{"formula": "beta-SiC", "case": "Sn_C center, 1 × 10^20 defects per cm^3, each with charge +3 and 3 unpaired electrons, no phonon scattering by free carriers", "xc": "PBEsol (partly with r²SCAN force constants) + T-matrix and Boltzmann transport", "remark": "the same calculation in r2SCAN missed its lab check on dopants that give free carriers; the defect's scattering is probably a little low; leaves out scattering by the defect's spin or reorientation; from a small supercell, whose images affect the defect strongly", "mean phonon-defect scattering rate from the force-constant change alone (2 THz) [ns⁻¹]": 0.38, "mean phonon-defect scattering rate from the force-constant change alone (3 THz) [ns⁻¹]": 2.0, "mean phonon-defect scattering rate from the force-constant change alone (4 THz) [ns⁻¹]": 8.4, "mean phonon-defect scattering rate from the force-constant change alone (6 THz) [ns⁻¹]": 240, "mean phonon-defect scattering rate from the force-constant change alone (8 THz) [ns⁻¹]": 170, "mean phonon-defect scattering rate from the force-constant change alone (12 THz) [ns⁻¹]": 140}
{"formula": "a free-standing (001) film of 6 cation layers cut from polar orthorhombic (Pca21) Hf0.5Zr0.5O2", "case": "polar axis c, Hf and Zr in alternate planes, 1×2 cell, with 2 × (OH⁻ added on the positive face and H⁺ added on the negative face), doped with 2 Dy for Hf and 1 O vacancy per 53 Å² cell, dopants in the outermost cation layer at the polarization's positive face", "xc": "r²SCAN+rVV10", "remark": "not checked against measurements; includes a lasting rearrangement of the host", "solution energy (taking up bixbyite Dy2O3 and giving off monoclinic HfO2) [eV per Dy]": -0.287}
{"formula": "fluorinated hexagonal La2O3(0001), with 15.0 F per nm²", "case": "band of the La-F stretch of F bonded to three La (mixed with the symmetric La-F stretch of F bonded to two La; antisymmetric La-F stretch of F bonded to three La; one mode per cell), 1.2 nm² cell", "xc": "rev-vdW-DF2", "remark": "not checked against measurements; one of several forms of this termination; less sure, as it couples to atoms that were held", "infrared intensity (per cell, field normal to the surface) [km/mol]": 9.4}
{"formula": "titanium trialuminide (TiAl₃)", "sg": "I4/mmm, #139", "case": "aluminum-site bismuth, most stable of the symmetry-inequivalent sites", "xc": "RPBE on r²SCAN geometries", "remark": "not checked against measurements", "solution energy (against bulk Bi and bulk Al) [eV]": 1.38}
{"formula": "PtAl2", "sg": "Fm-3m", "case": "P_i center, host Pt forced off its site and replaced there by P, exposed to 1 bar P2 gas, compound formation suppressed", "xc": "r²SCAN+rVV10 on rescaled r²SCAN geometries", "remark": "not checked against measurements; the lowest interstitial has a host atom off its site, which may take a high barrier to reach; in the undisturbed crystal it would dissolve less, bind to vacancies much more strongly and perhaps move faster; beyond the dilute limit, so only a formal value", "log10 of the solubility in P atoms per host atom (100 °C)": 11.4, "log10 of the solubility in P atoms per host atom (400 °C)": 4.5, "log10 of the solubility in P atoms per host atom (800 °C)": 1.4}
{"formula": "diamond (C)", "case": "As_C-C_i pair, charge 0, spin 1/2, about Cs symmetry, nucleus: C with 4 C at 1.38 to 1.55 Å, 1.38 Å from the atom with the most spin", "xc": "DD-PBE0 on HSE06 geometries", "remark": "its atoms moved far from the named sites", "isotropic ¹³C hyperfine coupling a [MHz]": -22.6, "axial ¹³C hyperfine coupling b (A∥ = a + 2b) [MHz]": -1.80, "net spin on the atom (in its Voronoi cell) [electrons]": 0.004}
{"formula": "TaC", "sg": "Fm-3m", "case": "freestanding 0.89-nm-thick (100)-oriented thin film, 4 atomic layers thick, [001] transport direction, T = 300 K", "xc": "RPBE on rescaled r²SCAN geometries", "remark": "not checked against measurements", "ballistic conductance per width (Fermi level shifted by -0.2 eV) [G₀/nm]": 9.73, "ballistic conductance per width (Fermi level shifted by -0.1 eV) [G₀/nm]": 10.0, "ballistic conductance per width (Fermi level shifted by +0.1 eV) [G₀/nm]": 10.6, "ballistic conductance per width (Fermi level shifted by +0.2 eV) [G₀/nm]": 10.9}
{"formula": "Ir(111)-(2×2) with 0.25 ML of O in fcc sites", "case": "surface Ir atom (bonded to 9 Ir, and to Cl of the adsorbate; 1.2 Å below the adsorbate-free surface's top heavy atom; one of 3 alike) beside reacted WOCl4 (split into Cl3OW (on Ir and O) and Cl (on Ir)), adsorbed at an areal density of 0.98/nm²", "xc": "PBEsol ΔSCF on r²SCAN+rVV10 geometries", "remark": "its lab check passed, but had no case like this; other products may be lower", "core-level Ir 4f7/2 binding energy (from the Fermi level, calibrated to one measured line) [eV]": 60.58, "core-level Ir 4f7/2 binding-energy shift (relative to the substrate's own line) [eV]": -0.23}
{"formula": "monolayer α-In2Se3-type Ga2Se2Te whose planes run Se, Ga, Se, Ga, Te from the bottom", "case": "polar form with its fourfold metal at the bottom, uniform polarization reversal at fixed lattice", "xc": "DFT (LDA)", "remark": "not checked against measurements; rough, as the gap is nearly or fully closed; the gap closes away from the polar form, so it's sensitive to the k-mesh", "switching barrier (from the polar form) [meV per 5-atom cell]": 94.65, "switching barrier (back from the reversed form) [meV per 5-atom cell]": 64.54}
{"formula": "gaseous Nb(iPr)Cl4", "case": "name: tetrachloro(isopropyl)niobium", "xc": "ωB97M-V//ωB97X-D3(BJ)", "remark": "not checked against measurements", "vertical ionization energy [eV]": 9.85, "adiabatic ionization energy [eV]": 8.44, "vertical electron affinity [eV]": 2.49, "adiabatic electron affinity [eV]": 2.90, "anion vertical detachment energy [eV]": 3.13}
{"formula": "MoOBr2* → MoOBr* + Br* on the Si-terminated Mo5Si3(110) surface", "xc": "optB88-vdW//rev-vdW-DF2", "remark": "the same calculation in rev-vdW-DF2 missed its lab check", "activation barrier from the adsorbed reactant [eV]": 0.93}
{"formula": "uncovered (110) face of copper", "case": "band of the antisymmetric deformation of CH3 bonded to N (4 modes per cell) at the reacting site after the step SiMe3(NMe2) → SiMe3* + NMe2*, 1.1 nm² surface cell", "xc": "r²SCAN+rVV10", "remark": "such values missed their lab check in r2SCAN+rVV10; the product may have lower forms", "harmonic wavenumber (intensity-weighted mean) [cm-1]": 1486, "harmonic wavenumber with D in place of H [cm-1]": 1075}